Q: What does optB86b-vdW give for the (110) facet of AgBiSr₂ (Fm-3m) (slab thickness = 11.2 Å)?
A: The CBM depth below vacuum is 3.1 eV.

Q: What does rev-vdW-DF2 give for a nanosheet of HfSe₄Sn (P2₁/m) (2-layer slab)?
A: The CBM depth below vacuum is 5.4 eV.

Q: What does MS0 give for a substitutional Cl impurity at the S site (Cl_S) (next to 1 Cr and 2 In) in a sheet of CrInS₃ (1 out of 12) (remark: doubtful)?
A: The CBM depth below vacuum is 4.5 eV.

Task: estimate the GGA-PBEsol result for the (010) surface of CuPdBiSe3 (P212121) (11.9 Å film).
Answer: CBM depth below vacuum 5.0 eV

Task: estimate the r²SCAN result for the (001) facet of CaCuO₂ (Cmcm) (slab thickness = 7.7 Å).
Answer: CBM depth below vacuum 3.6 eV

Task: estimate the GGA-PBEsol result for the (010) facet of AlAs₂Ga₂P (Imm2) (slab thickness = 17.8 Å).
Answer: CBM depth below vacuum 4.4 eV

Q: What does r²SCAN give for the (100) facet of AlNO₂Zn₂ (Cmc2₁) (slab thickness = 4.7 Å)?
A: The CBM depth below vacuum is 3.1 eV.

Q: What does PBEsol+D3(BJ) give for the (100) facet of AsPSr₂Zn (P2₁/m) (slab thickness = 7.0 Å)?
A: The CBM depth below vacuum is 2.1 eV.

Q: What does HSEsol give for a (010)-oriented film of Ba₂InPPb (~10 Å thick, indexed on the ordered crystal's axes, outermost In replaced by Al)?
A: The CBM depth below vacuum is 2.8 eV.

Task: estimate the r²SCAN result for the (001) facet of alpha-Gd₂S₃ (slab thickness = 22.6 Å).
Answer: CBM depth below vacuum 3.5 eV

Task: estimate the GGA-PBEsol result for the (001) surface of RbAu2AsS4 (I222) (8.6 Å film).
Answer: CBM depth below vacuum 4.1 eV

Task: estimate the TASK result for the (010) surface of SrTlO2Br (P21/m) (6.5 Å film).
Answer: CBM depth below vacuum 2.2 eV